{"formula": "rutile SnO2", "sg": "P42/mnm", "case": "Au on Sn's site, charge +1, no free-carrier scattering, averaged over directions", "xc": "HSE06 (partly with r2SCAN force constants) + T-matrix and Boltzmann transport", "remark": "the same calculation in r2SCAN missed its lab check on dopants that give free carriers; the defect's scattering is probably a little low", "lattice thermal conductivity (LTC) with 1 × 10^17 defects/cm^3 at room temperature [W/m·K]": 47.7, "lattice thermal conductivity κ_L (300 K, 1e18 defects/cm³) [W/m·K]": 47.6, "300 K lattice thermal conductivity at a defect density of 1E19 cm-3 [W/m·K]": 46.8, "lattice thermal conductivity at room temperature for a defect concentration of 1 × 10²⁰ cm⁻³ [W/m·K]": 40.7, "phononic thermal conductivity at room temperature with 1 × 10²¹ defects per cubic centimetre [W/m·K]": 22.7}
{"formula": "α-aluminium oxide", "sg": "R-3c, No. 167", "case": "Mg_Al center, charge -1, no free-carrier scattering, 1e20 defects/cm³, averaged over directions", "xc": "HSE06 (partly with r2SCAN force constants) + T-matrix and Boltzmann transport", "remark": "the same calculation in r2SCAN missed its lab check on dopants that give free carriers; the defect's scattering is probably a little low", "κ_L (300 K, defect IFC perturbation only) [W/m·K]": 35.9}
{"formula": "C", "sg": "Fd-3m", "case": "Ba on C's site, neutral, 1e20 defects/cm³", "xc": "r2SCAN + T-matrix and Boltzmann transport", "remark": "this method missed its lab check", "lattice thermal conductivity κ_L at room temperature in the mass-only approximation for defect scattering [W/m·K]": 513, "κ_L (300 K, defect IFC perturbation only) [W/m·K]": 734}
{"formula": "ZB InP", "case": "Er on In's site, neutral", "xc": "r2SCAN + T-matrix and Boltzmann transport", "remark": "this method missed its lab check", "lattice thermal conductivity (LTC) with 1 × 10^17 defects/cm^3 at room temperature [W/m·K]": 63.8, "lattice thermal conductivity κ_L (300 K, 1e18 defects/cm³) [W/m·K]": 60.7, "300 K lattice thermal conductivity at a defect density of 1E19 cm-3 [W/m·K]": 46.1, "lattice thermal conductivity at room temperature for a defect concentration of 1 × 10²⁰ cm⁻³ [W/m·K]": 25.8, "phononic thermal conductivity at room temperature with 1 × 10²¹ defects per cubic centimetre [W/m·K]": 11.6}
{"formula": "4H-carborundum", "case": "Ge_C center, 4H polytype, hexagonal (h) C site, charge +1, 1 unpaired electron, no free-carrier scattering, 1e20 defects/cm³, averaged over directions", "xc": "PBEsol (partly with r2SCAN force constants) + T-matrix and Boltzmann transport", "remark": "the same calculation in r2SCAN missed its lab check on dopants that give free carriers; leaves out scattering by the defect's spin or reorientation; rough, as its electronic state depends on the k-points; sensitive to a small gap between the defect's levels", "lattice thermal conductivity κ_L at room temperature in the mass-only approximation for defect scattering [W/m·K]": 192}
{"formula": "wurtzite AlN", "sg": "P63mc", "case": "interstitial H, charge -1, no free-carrier scattering, 1e20 defects/cm³, averaged over directions", "xc": "PBEsol (partly with r2SCAN force constants) + T-matrix and Boltzmann transport", "remark": "the same calculation in r2SCAN missed its lab check on dopants that give free carriers; the defect's scattering is probably a little low", "lattice thermal conductivity at room temperature with defect scattering from force-constant changes only (defect mass neglected) [W/m·K]": 240}
{"formula": "cubic indium sesquioxide", "case": "vacant O lattice site, charge +2, no free-carrier scattering", "xc": "r2SCAN + T-matrix and Boltzmann transport", "remark": "this method missed its lab check on dopants that give free carriers; the defect's scattering is probably a little low; the change in the bonds probably reaches beyond the atoms calculated; a lower structure may have been missed; this charge state may not be the stable one", "lattice thermal conductivity (LTC) with 1 × 10^17 defects/cm^3 at room temperature [W/m·K]": 13.4, "lattice thermal conductivity κ_L (300 K, 1e18 defects/cm³) [W/m·K]": 13.4, "300 K lattice thermal conductivity at a defect density of 1E19 cm-3 [W/m·K]": 13.2, "lattice thermal conductivity at room temperature for a defect concentration of 1 × 10²⁰ cm⁻³ [W/m·K]": 11.6, "phononic thermal conductivity at room temperature with 1 × 10²¹ defects per cubic centimetre [W/m·K]": 7.19}
{"formula": "α-Ga2O3", "sg": "R-3c", "case": "C on Ga's site, charge +1, C relaxed off the site, no free-carrier scattering, 1e20 defects/cm³", "xc": "PBEsol (partly with r2SCAN force constants) + T-matrix and Boltzmann transport", "remark": "the same calculation in r2SCAN missed its lab check on dopants that give free carriers; the defect's scattering is probably a little low", "κ_L (⊥ c, 300 K) [W/m·K]": 12.1, "c-axis lattice thermal conductivity κ_L at room temperature [W/m·K]": 12.6}
{"formula": "zinc-blende aluminum monophosphide", "case": "Sb_P center, neutral, 1e20 defects/cm³", "xc": "HSE06 (partly with r2SCAN force constants) + T-matrix and Boltzmann transport", "remark": "the same calculation in r2SCAN missed its lab check", "lattice thermal conductivity κ_L at room temperature in the mass-only approximation for defect scattering [W/m·K]": 46.9, "κ_L (300 K, defect IFC perturbation only) [W/m·K]": 88.5}
{"formula": "wurtzite gallium mononitride", "sg": "P6_3mc, No. 186", "case": "Ta_Ga center, charge +2, no free-carrier scattering, 1e20 defects/cm³", "xc": "PBEsol (partly with r2SCAN force constants) + T-matrix and Boltzmann transport", "remark": "the same calculation in r2SCAN missed its lab check on dopants that give free carriers; the defect's scattering is probably a little low; from a small supercell, whose images affect the defect strongly", "κ_L (⊥ c, 300 K) [W/m·K]": 97.5, "c-axis lattice thermal conductivity κ_L at room temperature [W/m·K]": 91.0}
{"formula": "diamond cubic elemental silicon", "case": "Ti_i center, charge +1, 3 unpaired electrons, no free-carrier scattering, 1e20 defects/cm³", "xc": "r2SCAN + T-matrix and Boltzmann transport", "remark": "this method missed its lab check on dopants that give free carriers; leaves out scattering by the defect's spin or reorientation", "lattice contribution to thermal conductivity at room temperature including boundary scattering with L_b = 20 nm [W/m·K]": 13.4, "lattice contribution to thermal conductivity at room temperature including boundary scattering with L_b = 100 nm [W/m·K]": 27.1, "lattice contribution to thermal conductivity at room temperature including boundary scattering with L_b = 1000 nm [W/m·K]": 48.8}
{"formula": "zinc-blende boron monophosphide", "case": "Ta_B center, charge +2, Ta relaxed off the site, no free-carrier scattering", "xc": "PBEsol (partly with r2SCAN force constants) + T-matrix and Boltzmann transport", "remark": "the same calculation in r2SCAN missed its lab check on dopants that give free carriers; rough, as it's largely extrapolated to long waves; from a small supercell, whose images affect the defect strongly", "phononic thermal conductivity at room temperature with 1 × 10²¹ defects per cubic centimetre [W/m·K]": 25.2}